Simulation summary

Crystal  Symmetry  Functional  Remark  Energy of mixing from Mg6GeO8 and Zn6GeO8 in the Fm-3m structure [meV/atom]
tetragonal Ge1 Mg4 O8 Zn2  I4/mmm, #139  HSE06  doubtful: it includes the strain energy of another functional's geometry  -2.673